| Crystal | Space group | Theory | Result |
|---|---|---|---|
| Hf2CH2 | P-3m1 | DFT (r2SCAN) | lowest principal value of ρe-ph at room temperature from the r2SCAN functional 7.19 micro-ohm cm; r2SCAN electrical resistivity anisotropy ratio (max/min) 1.03; r2SCAN electron-phonon resistivity at 77 K in the Ziman approximation 0.84 micro-ohm cm; temperature coefficient of the phonon-limited resistivity at room temperature 0.456 % per K; r2SCAN Drude scattering time τ at room temperature 30.6 fs; plasma energy ħω_p (r2SCAN) 4.69 eV |
| TaBeB | No. 194 | DFT (r2SCAN) | lowest principal value of ρe-ph at room temperature from the r2SCAN functional 9.40 micro-ohm cm; r2SCAN electrical resistivity anisotropy ratio (max/min) 1.08; r2SCAN electron-phonon resistivity at 77 K in the Ziman approximation 1.01 micro-ohm cm; temperature coefficient of the phonon-limited resistivity at room temperature in r2SCAN 0.460 % per K; r2SCAN Drude scattering time τ at room temperature 58.1 fs; plasma energy ħω_p (r2SCAN) 2.92 eV |
| TiNbAlB6 | P-6m2 | DFT (r2SCAN) | lowest principal value of ρe-ph at room temperature from the r2SCAN functional 12.20 micro-ohm cm; r2SCAN electrical resistivity anisotropy ratio (max/min) 2.07; resistivity due to phonon scattering at 77 K, calculated with Ziman's formula 0.77 micro-ohm cm; temperature coefficient of the phonon-limited resistivity at room temperature in r2SCAN 0.492 % per K; r2SCAN Drude scattering time τ at room temperature 19.2 fs; plasma energy ħω_p (r2SCAN) 4.15 eV |
| ThFeCoSi2 | No. 119 | DFT (r2SCAN) | lowest principal value of ρe-ph at room temperature from the r2SCAN functional 8.44 micro-ohm cm; r2SCAN electrical resistivity anisotropy ratio (max/min) 2.81; r2SCAN electron-phonon resistivity at 77 K in the Ziman approximation 1.95 micro-ohm cm; temperature coefficient of the phonon-limited resistivity at room temperature in r2SCAN 0.388 % per K; r2SCAN Drude scattering time τ at room temperature 24.0 fs; plasma energy ħω_p (r2SCAN) 3.72 eV |
| Ti6B2C3O2 | R-3m | DFT (r2SCAN) | lowest principal value of ρe-ph at room temperature from the r2SCAN functional 14.24 micro-ohm cm; r2SCAN electrical resistivity anisotropy ratio (max/min) 4.40; resistivity due to phonon scattering at 77 K, calculated with Ziman's formula 0.95 micro-ohm cm; temperature coefficient of the phonon-limited resistivity at room temperature in r2SCAN 0.465 % per K; r2SCAN Drude scattering time τ at room temperature 14.0 fs; plasma energy ħω_p (r2SCAN) 4.27 eV |
| Sc3O4 | No. 221 | DFT (r2SCAN) | lowest principal value of ρe-ph at room temperature from the r2SCAN functional 16.97 micro-ohm cm; r2SCAN electrical resistivity anisotropy ratio (max/min) 1.00; resistivity due to phonon scattering at 77 K, calculated with Ziman's formula 0.61 micro-ohm cm; temperature coefficient of the phonon-limited resistivity at room temperature in r2SCAN 0.493 % per K; r2SCAN Drude scattering time τ at room temperature 14.4 fs; plasma energy ħω_p (r2SCAN) 4.48 eV |
| CaZn2Al2 | I4/mmm | DFT (r2SCAN) | lowest principal value of ρe-ph at room temperature from the r2SCAN functional 7.88 micro-ohm cm; r2SCAN electrical resistivity anisotropy ratio (max/min) 1.31; r2SCAN electron-phonon resistivity at 77 K in the Ziman approximation 1.12 micro-ohm cm; temperature coefficient of the phonon-limited resistivity at room temperature in r2SCAN 0.377 % per K; r2SCAN Drude scattering time τ at room temperature 14.1 fs; plasma energy ħω_p (r2SCAN) 6.37 eV |
| Ni3PtZn4 | No. 47 | DFT (r2SCAN) | lowest principal value of ρe-ph at room temperature from the r2SCAN functional 2.88 micro-ohm cm; r2SCAN electrical resistivity anisotropy ratio (max/min) 2.05; r2SCAN electron-phonon resistivity at 77 K in the Ziman approximation 0.73 micro-ohm cm; temperature coefficient of the phonon-limited resistivity at room temperature in r2SCAN 0.357 % per K; Drude scattering time τ at room temperature 29.1 fs; plasma energy ħω_p (r2SCAN) 6.22 eV |
| Sc3P2S | No. 71 | DFT (r2SCAN) | lowest principal value of ρe-ph at room temperature from the r2SCAN functional 13.35 micro-ohm cm; r2SCAN electrical resistivity anisotropy ratio (max/min) 1.06; r2SCAN electron-phonon resistivity at 77 K in the Ziman approximation 1.08 micro-ohm cm; temperature coefficient of the phonon-limited resistivity at room temperature in r2SCAN 0.409 % per K; r2SCAN Drude scattering time τ at room temperature 18.0 fs; plasma energy ħω_p (r2SCAN) 4.44 eV |
| HfBeBC | No. 164 | DFT (r2SCAN) | lowest principal value of ρe-ph at room temperature from the r2SCAN functional 25.97 micro-ohm cm; r2SCAN electrical resistivity anisotropy ratio (max/min) 1.15; r2SCAN electron-phonon resistivity at 77 K in the Ziman approximation 2.23 micro-ohm cm; temperature coefficient of the phonon-limited resistivity at room temperature 0.510 % per K; r2SCAN Drude scattering time τ at room temperature 11.4 fs; plasma energy ħω_p (r2SCAN) 3.98 eV |
| Ti4NbCN4 | No. 139 | DFT (r2SCAN) | lowest principal value of ρe-ph at room temperature from the r2SCAN functional 21.63 micro-ohm cm; r2SCAN electrical resistivity anisotropy ratio (max/min) 1.11; r2SCAN electron-phonon resistivity at 77 K in the Ziman approximation 1.98 micro-ohm cm; temperature coefficient of the phonon-limited resistivity at room temperature in r2SCAN 0.424 % per K; r2SCAN Drude scattering time τ at room temperature 4.4 fs; plasma energy ħω_p (r2SCAN) 7.09 eV |
| ScMgAu2 | No. 123 | DFT (r2SCAN) | lowest principal value of ρe-ph at room temperature from the r2SCAN functional 12.05 micro-ohm cm; r2SCAN electrical resistivity anisotropy ratio (max/min) 1.24; r2SCAN electron-phonon resistivity at 77 K in the Ziman approximation 2.94 micro-ohm cm; temperature coefficient of the phonon-limited resistivity at room temperature in r2SCAN 0.346 % per K; r2SCAN Drude scattering time τ at room temperature 8.4 fs; plasma energy ħω_p (r2SCAN) 6.48 eV |
| Cu3Ga3Al | No. 164 | DFT (r2SCAN) | lowest principal value of ρe-ph at room temperature from the r2SCAN functional 7.92 micro-ohm cm; r2SCAN electrical resistivity anisotropy ratio (max/min) 1.69; r2SCAN electron-phonon resistivity at 77 K in the Ziman approximation 1.52 micro-ohm cm; temperature coefficient of the phonon-limited resistivity at room temperature in r2SCAN 0.360 % per K; r2SCAN Drude scattering time τ at room temperature 11.3 fs; plasma energy ħω_p (r2SCAN) 6.88 eV |
| Lu2BC2 | No. 139 | DFT (r2SCAN) | lowest principal value of ρe-ph at room temperature from the r2SCAN functional 12.69 micro-ohm cm; r2SCAN electrical resistivity anisotropy ratio (max/min) 3.05; r2SCAN electron-phonon resistivity at 77 K in the Ziman approximation 2.55 micro-ohm cm; temperature coefficient of the phonon-limited resistivity at room temperature in r2SCAN 0.448 % per K; r2SCAN Drude scattering time τ at room temperature 12.2 fs; plasma energy ħω_p (r2SCAN) 4.18 eV |
| SrB3C3 clathrate | - | DFT (r2SCAN) | lowest principal value of ρe-ph at room temperature from the r2SCAN functional 49.24 micro-ohm cm; r2SCAN electrical resistivity anisotropy ratio (max/min) 1.00; resistivity due to phonon scattering at 77 K, calculated with Ziman's formula 3.49 micro-ohm cm; temperature coefficient of the phonon-limited resistivity at room temperature in r2SCAN 0.477 % per K; r2SCAN Drude scattering time τ at room temperature 3.8 fs; plasma energy ħω_p (r2SCAN) 5.13 eV |
| LiCuSi | No. 194 | DFT (r2SCAN) | lowest principal value of ρe-ph at room temperature from the r2SCAN functional 15.58 micro-ohm cm; r2SCAN electrical resistivity anisotropy ratio (max/min) 1.11; r2SCAN electron-phonon resistivity at 77 K in the Ziman approximation 3.15 micro-ohm cm; temperature coefficient of the phonon-limited resistivity at room temperature in r2SCAN 0.357 % per K; r2SCAN Drude scattering time τ at room temperature 6.3 fs; plasma energy ħω_p (r2SCAN) 6.83 eV |
| NdZn4 | No. 63 | DFT (r2SCAN) | lowest principal value of ρe-ph at room temperature from the r2SCAN functional 26.28 micro-ohm cm; r2SCAN electrical resistivity anisotropy ratio (max/min) 1.26; r2SCAN electron-phonon resistivity at 77 K in the Ziman approximation 6.00 micro-ohm cm; temperature coefficient of the phonon-limited resistivity at room temperature in r2SCAN 0.348 % per K; Drude scattering time τ at room temperature 8.6 fs; plasma energy ħω_p (r2SCAN) 4.33 eV |
| Zr2BeB3 | No. 191 | DFT (r2SCAN) | lowest principal value of ρe-ph at room temperature from the r2SCAN functional 10.20 micro-ohm cm; r2SCAN electrical resistivity anisotropy ratio (max/min) 1.46; r2SCAN electron-phonon resistivity at 77 K in the Ziman approximation 0.67 micro-ohm cm; temperature coefficient of the phonon-limited resistivity at room temperature 0.495 % per K; r2SCAN Drude scattering time τ at room temperature 18.5 fs; plasma energy ħω_p (r2SCAN) 4.81 eV |